Calculations on KMgSbCl$_6$ (P312) with PET-OMAD-S+D3(BJ) (machine-learned potential) yield an average volume per atom of 27.3 Å³/atom.

Calculations on AlB2-type tantalum diboride(11$\bar{2}$0) (P6/mmm) (9.3 Å film) with PBEsol yield a near-Fermi-level density of states (DOS, window half-width ≈ 0.2 eV) of 0.303 states/eV per atom.

Calculations on a neutral S vacancy (site 1 of 2) in Pb4S2SeTe (Pm) (32-atom cell, from the pure elements) with vdW-DF-C09 (remark: doubtful: it includes the strain energy of another functional's geometry) yield a formation enthalpy of 2.91 eV.

With PBEsol, we obtain for RuCoNiAl (I-4m2) a near-Fermi-level density of states (DOS, window half-width ≈ 0.2 eV) of 1.200 states/eV per atom, a mean Fermi velocity ⟨v$_F$⟩ of 2.360 10⁵ m/s, a spin polarization near the Fermi level of -27.35 %, a Voigt–Reuss–Hill shear modulus of 68.92 GPa, a VRH Young's modulus of 186.5 GPa and an elastic constant C$_{11}$ of 266.5 GPa.

Calculations on an Al substitutional on Sn (AlSn) (site 2 of 2) in ordered Sn$_{0.25}$Si$_{0.75}$ (P$\bar{4}$m2) (8.33% Al) with r²SCAN yield a unit-cell edge length a of 4.015 Å, a unit-cell edge length c of 17.32 Å, a mean dopant-site bond length (CN = 4) of 2.459 Å and a volumetric strain based on volume per atom of -0.728 %.

With PBEsol, we obtain for the (11-20) surface of YAuSi (P63mc) (8.5 Å film) a work function of 3.88 eV.

Calculations on an Al substitutional on In (AlIn) (10-fold site) in Ba$_4$SrIn$_6$ (P$\bar{6}$m2) (1 in 18) with PBEsol yield a near-Fermi-level density of states (DOS, window half-width ≈ 0.4 eV) of 0.699 states/eV per atom.

Calculations on Mg$_2$Cd$_4$SeTe$_5$ (Pmm2) with r²SCAN yield a unit-cell edge length a of 4.574 Å, a cell parameter along the b axis of 4.575 Å and a unit-cell edge length c of 19.28 Å.

With LDA, we obtain for GePbC(11$\bar{2}$0) (P$\bar{3}$m1) (5.8 Å film) (remark: doubtful) a near-Fermi-level density of states (DOS, window half-width ≈ 0.2 eV) of 0.371 states/eV per atom.

With HSE06, we obtain for a neutral Mg antisite on the Pd site (MgPd) in BaMg$_4$Pd (Pmma) (24-atom cell, from the pure elements) (remark: doubtful: it includes the strain energy of another functional's geometry) a formation enthalpy of 2.45 eV.

Calculations on Pt$_3$Cu(11$\bar{2}$0) (R$\bar{3}$m) (5.4 Å film) with PET-OMat-S (machine-learned potential) yield a surface formation energy of 1.97 J m-2.

Calculations on Ag$_6$Cu(11$\bar{2}$0) (R$\bar{3}$) (11.2 Å film) with r²SCAN yield a near-Fermi-level density of states (DOS, window half-width ≈ 0.2 eV) of 0.293 states/eV per atom.